Simulation summary

At the PBEsol (partly with r2SCAN force constants) + T-matrix and Boltzmann transport level, F_As in GaAs (1×10²⁰ cm⁻³ defects in the +2 charge state, F displaced from the lattice site on relaxation, without phonon–carrier scattering) (remark: the same calculation in r2SCAN missed its lab check on dopants that give free carriers; the defect's scattering is probably a little low) shows a lattice thermal conductivity κ_L at room temperature for a boundary mean free path of 20 nm of 4.22 W/(m·K), a lattice thermal conductivity κ_L at room temperature for a boundary mean free path of 100 nm of 6.87 W/(m·K) and a lattice thermal conductivity κ_L at room temperature for a boundary mean free path of 1000 nm of 10.3 W/(m·K).
According to PBEsol (partly with r2SCAN force constants) + T-matrix and Boltzmann transport, Nb_Ge in zinc blende GeSi (ordered approximant, charge state q = +1, with Nb off-centering, 1 x 10^20 defects per cm³, electron–phonon scattering not included) (remark: the same calculation in r2SCAN missed its lab check on dopants that give free carriers; from a small supercell, whose images affect the defect strongly; the real, disordered material conducts heat much less well) has a lattice thermal conductivity κ_L at room temperature for a boundary mean free path of 20 nm of 6.62 W/(m·K), a lattice thermal conductivity κ_L at room temperature for a boundary mean free path of 100 nm of 12.3 W/(m·K) and a lattice thermal conductivity κ_L at room temperature for a boundary mean free path of 1000 nm of 22.0 W/(m·K).
At the PBEsol (partly with r2SCAN force constants) + T-matrix and Boltzmann transport level, H_i in AlN (defects of charge -1 at 1×10²⁰ cm⁻³, no scattering by free electrons or holes, mean over crystal directions) (remark: the same calculation in r2SCAN missed its lab check on dopants that give free carriers; the defect's scattering is probably a little low) shows a κ_L (300 K, massless defect, IFC perturbation only) of 240 W/(m·K).
According to HSE06 (partly with r2SCAN force constants) + T-matrix and Boltzmann transport, interstitial H in zinc-blende AlP (F-43m) (charge +1, no free-carrier scattering) (remark: the same calculation in r2SCAN missed its lab check on dopants that give free carriers; the defect's scattering is probably a little low; rough, as an atom is too loosely held to be harmonic) has a phononic thermal conductivity at room temperature with 1 × 10¹⁷ defects per cubic centimeter of 105 W/(m·K), a κ_L at room temperature with 1 × 10¹⁸ defects/cm³ of 101 W/(m·K), a lattice thermal conductivity at room temperature for a defect concentration of 1 × 10¹⁹ cm⁻³ of 82.1 W/(m·K), a κ_latt(300 K) at a defect concentration of 1×10²⁰ cm⁻³ of 43.1 W/(m·K) and a κ_L at room temperature with 1 × 10²¹ defects/cm³ of 13.2 W/(m·K).
According to PBEsol (partly with r2SCAN force constants) + T-matrix and Boltzmann transport, Ru on C's site in 4H-SiC (P63mc) (4H polytype, quasi-cubic (k) C site, neutral, 1e20 defects/cm³) (remark: the same calculation in r2SCAN missed its lab check; from a small supercell, whose images affect the defect strongly) has a lattice thermal conductivity perpendicular to the c axis at room temperature of 149 W/(m·K) and a κ_L ∥ c at room temperature of 133 W/(m·K).
According to PBEsol (partly with r2SCAN force constants) + T-matrix and Boltzmann transport, Al_In in InN (with 1 × 10²⁰ cm⁻³ of charge-neutral defects) (remark: the same calculation in r2SCAN missed its lab check; the host's gap nearly or wholly closes in this functional) has a lattice thermal conductivity perpendicular to the c axis at room temperature of 61.9 W/(m·K) and a κ_L ∥ c at room temperature of 65.7 W/(m·K).
According to r2SCAN + T-matrix and Boltzmann transport, O_i in GaN (defects of charge -2 at 1×10²⁰ cm⁻³, no scattering by free electrons or holes, mean over crystal directions) (remark: this method missed its lab check on dopants that give free carriers; the defect's scattering is probably a little low) has a κ_L (300 K, massless defect, IFC perturbation only) of 99.8 W/(m·K).
According to r2SCAN + T-matrix and Boltzmann transport, Al_In in bixbyite In2O3 (Ia-3) (In(S6) site, q = +2, without phonon-carrier scattering) (remark: this method missed its lab check on dopants that give free carriers; the defect's scattering is probably a little low; rough, as it's largely extrapolated to long waves) has a κ_L at room temperature with 1 × 10²¹ defects/cm³ of 5.05 W/(m·K).
According to r2SCAN + T-matrix and Boltzmann transport, Sb_Mg in MgO (N_defect = 1e20 cm^-3, charge state +1, free-carrier scattering omitted) (remark: this method missed its lab check on dopants that give free carriers; the defect's scattering is probably a little low) has a lattice thermal conductivity κ_L at room temperature for a boundary mean free path of 20 nm of 15.2 W/(m·K), a lattice thermal conductivity κ_L at room temperature for a boundary mean free path of 100 nm of 22.4 W/(m·K) and a lattice thermal conductivity κ_L at room temperature for a boundary mean free path of 1000 nm of 29.0 W/(m·K).
At the HSE06 (partly with r2SCAN force constants) + T-matrix and Boltzmann transport level, Sn_Hf in m-HfO2 (neutral, 1e20 defects/cm³, axes a < b < c) (remark: the same calculation in r2SCAN missed its lab check; the host's anharmonic force constants fit less well than usual) shows a lattice thermal conductivity κ_lat in the [100] direction at room temperature of 12.5 W/(m·K), a κ_L along b at room temperature of 13.4 W/(m·K) and a κ_lat normal to the ab plane at room temperature of 10.8 W/(m·K).
At the HSE06 (partly with r2SCAN force constants) + T-matrix and Boltzmann transport level, C on B's site in BN (F-43m) (charge +1, no free-carrier scattering) (remark: the same calculation in r2SCAN missed its lab check on dopants that give free carriers; the defect's scattering is probably a little low) shows a phononic thermal conductivity at room temperature with 1 × 10¹⁷ defects per cubic centimeter of 905 W/(m·K), a κ_L at room temperature with 1 × 10¹⁸ defects/cm³ of 904 W/(m·K), a lattice thermal conductivity at room temperature for a defect concentration of 1 × 10¹⁹ cm⁻³ of 899 W/(m·K), a κ_latt(300 K) at a defect concentration of 1×10²⁰ cm⁻³ of 851 W/(m·K) and a κ_L at room temperature with 1 × 10²¹ defects/cm³ of 627 W/(m·K).
At the HSE06 (partly with r2SCAN force constants) + T-matrix and Boltzmann transport level, Ba_C in C (Fd-3m) (with 1 × 10²⁰ cm⁻³ of charge-neutral defects) (remark: the same calculation in r2SCAN missed its lab check; from a small supercell, whose images affect the defect strongly) shows a κ_lat at room temperature with the defects modeled as pure mass disorder of 549 W/(m·K) and a lattice thermal conductivity at room temperature with defect scattering from force-constant changes only of 871 W/(m·K).
According to HSE06 (partly with r2SCAN force constants) + T-matrix and Boltzmann transport, interstitial H in β-Si3N4 (P63/m) (charge -1, no free-carrier scattering, averaged over directions) (remark: the same calculation in r2SCAN missed its lab check on dopants that give free carriers; the defect's scattering is probably a little low; this method makes the pure crystal's conductivity far too high) has a phononic thermal conductivity at room temperature with 1 × 10¹⁷ defects per cubic centimeter of 204 W/(m·K), a κ_L at room temperature with 1 × 10¹⁸ defects/cm³ of 203 W/(m·K), a lattice thermal conductivity at room temperature for a defect concentration of 1 × 10¹⁹ cm⁻³ of 193 W/(m·K), a κ_latt(300 K) at a defect concentration of 1×10²⁰ cm⁻³ of 140 W/(m·K) and a κ_L at room temperature with 1 × 10²¹ defects/cm³ of 63.7 W/(m·K).
At the HSE06 (partly with r2SCAN force constants) + T-matrix and Boltzmann transport level, C_As in AlAs (N_defect = 1e20 cm^-3, charge state -1, free-carrier scattering omitted) (remark: the same calculation in r2SCAN missed its lab check on dopants that give free carriers) shows a κ_lat at room temperature with the defects modeled as pure mass disorder of 58.7 W/(m·K).
According to HSE06 (partly with r2SCAN force constants) + T-matrix and Boltzmann transport, Ga_Al in corundum (Al2O3) (q = -2, Ga displaced from the lattice site, without electron-phonon scattering, isotropic average) (remark: the same calculation in r2SCAN missed its lab check on dopants that give free carriers; the defect's scattering is probably a little low; may not be converged in the phonon mesh) has a phononic thermal conductivity at room temperature with 1 × 10¹⁷ defects per cubic centimeter of 37.3 W/(m·K), a κ_L at room temperature with 1 × 10¹⁸ defects/cm³ of 37.0 W/(m·K), a lattice thermal conductivity at room temperature for a defect concentration of 1 × 10¹⁹ cm⁻³ of 35.0 W/(m·K), a κ_latt(300 K) at a defect concentration of 1×10²⁰ cm⁻³ of 25.6 W/(m·K) and a κ_L at room temperature with 1 × 10²¹ defects/cm³ of 12.1 W/(m·K).
According to r2SCAN + T-matrix and Boltzmann transport, Al_Si in Si (N_defect = 1e20 cm^-3, charge state -1, free-carrier scattering omitted) (remark: this method missed its lab check on dopants that give free carriers) has a κ_lat at room temperature with the defects modeled as pure mass disorder of 165 W/(m·K) and a lattice thermal conductivity at room temperature with defect scattering from force-constant changes only of 135 W/(m·K).
At the PBEsol (partly with r2SCAN force constants) + T-matrix and Boltzmann transport level, Ta_In in InP (neutral charge state, spin moment 2 μ_B, defect density 1×10²⁰ cm⁻³) (remark: the same calculation in r2SCAN missed its lab check; leaves out scattering by the defect's spin or reorientation; from a small supercell, whose images affect the defect strongly) shows a lattice thermal conductivity κ_L at room temperature for a boundary mean free path of 20 nm of 3.95 W/(m·K), a lattice thermal conductivity κ_L at room temperature for a boundary mean free path of 100 nm of 9.10 W/(m·K) and a lattice thermal conductivity κ_L at room temperature for a boundary mean free path of 1000 nm of 18.7 W/(m·K).
According to r2SCAN + T-matrix and Boltzmann transport, interstitial Si in zinc-blende InAs (F-43m) (charge +2, no free-carrier scattering, 1e20 defects/cm³) (remark: this method missed its lab check on dopants that give free carriers; the defect's scattering is probably a little low; the host's gap nearly or wholly closes in this functional) has a lattice thermal conductivity κ_L at room temperature for a boundary mean free path of 20 nm of 2.45 W/(m·K), a lattice thermal conductivity κ_L at room temperature for a boundary mean free path of 100 nm of 4.78 W/(m·K) and a lattice thermal conductivity κ_L at room temperature for a boundary mean free path of 1000 nm of 9.70 W/(m·K).
At the PBEsol (partly with r2SCAN force constants) + T-matrix and Boltzmann transport level, Fe on Ga's site in ZnInGaO4 (R3m) (ordered model, neutral, 5 unpaired electrons, 1e20 defects/cm³, averaged over directions) (remark: the same calculation in r2SCAN missed its lab check; leaves out scattering by the defect's spin or reorientation; the real, disordered material conducts heat much less well) shows a lattice thermal conductivity κ_L at room temperature for a boundary mean free path of 20 nm of 5.43 W/(m·K), a lattice thermal conductivity κ_L at room temperature for a boundary mean free path of 100 nm of 9.75 W/(m·K) and a lattice thermal conductivity κ_L at room temperature for a boundary mean free path of 1000 nm of 16.5 W/(m·K).